Calculated properties

When the (010) surface of MgGeAs2 [Pna21] (4.2 Å film) is calculated with PBEsol, the surface energy γ is 0.52 J/m^2.

We ran LDA on a 2D sheet of Mo2Se7TeW2 [#6] (2 layers thick) (remark: doubtful) and found that its IP is 5.34 eV.

When a neutral Ta-on-Hf antisite in HfTa2Si6 [C222] (36-atom cell) is calculated with r2SCAN, the average displacement of first-nearest-neighbor atoms away from the defect site is -0.019 Å and the maximum change in position of a host atom is 0.025 Å.

We ran PBEsol on a neutral Te self-interstitial (Te_i) in Cd3MgTe5Zn [#8] (30 atoms per supercell) and found that its maximum change in position of a host atom is 1.418 Å.

When a substitutional Ga impurity at the Hg site (Ga_Hg) in CdHgTe2 [#160] (site fraction 1/7) is calculated with r2SCAN (remark: doubtful), the substitutional energy is 0.01 eV.

When the (010) facet of IrMoO5 [#38] (film 5.9 angstroms in thickness) is calculated with r2SCAN (remark: doubtful: it includes the strain energy of another functional's geometry), the surface energy γ is 0.95 J/m^2.

We ran r2SCAN on CoNi3Pd2 [#38] and found that its magnetization M is 0.83 μ_B/atom.

We ran SCAN on a neutral Cu interstitial (Cu_i) in Mg4SeTe3 [#8] (32 atoms per supercell) (remark: doubtful) and found that its net μ_spin per cell is 0.957 μ_B.